First-principles data

We ran r2SCAN meta-GGA on Ge1 Pd3 Sr4 [Pmm2] and found that its resistivity–mean free path product along the worst axis is 87.7 ×10⁻¹⁶ Ω m². When Au2 Sc3 Zn1 [P$\bar{3}$m1] is calculated with r2SCAN meta-GGA, the resistivity–mean free path product along the worst axis is 20.4 ×10⁻¹⁶ Ω m².